First-principles data

Crystal, Case, Functional, Remark, "Et − Ev (-1/-2), 4H-SiC [eV]"
O_i near the SiO2/4H-SiC(11-20) interface, "depth 7.4 Å on the 4H-SiC side of interface 2, 1-C/2-Si bonded at q = +2, 4-fold Si bonded at q = -2", r²SCAN, one site in one model; a metastable level in HSE06; its depth differs with its charge; the same calculation in HSE06 missed its lab check, 1.18